formula & system & theory & remark & result \\
\hline
thermal ALD of Ir on Ir(211) from Ir(C2H4)2Cp, then O2 & doses: 10 Pa for 2 s then 100 Pa for 10 s, with 5 s purges & a mean-field microkinetic model on RPBE//rev-vdW-DF2 (worse than guessing on published processes) & this model missed its lab check; every site acts as a step edge in the model; the precursor already loosens a ligand as it lands; the model has no sink for the precursor's carbon, so any that stays limits growth; etching; that may be false, as this functional puts deposition too far uphill; etching may be this functional's error & net areal density of Ir atoms added per cycle at 300 °C -4600 atoms/nm²; net areal density of Ir atoms added per cycle at 400 °C -23000 atoms/nm² \\
gas-phase dissociation GeMe3(OH) → GeMe3 + OH & - & ωB97M-V//ωB97X-D3(BJ) & not checked against measurements & bond dissociation energy D_0 4.54 eV \\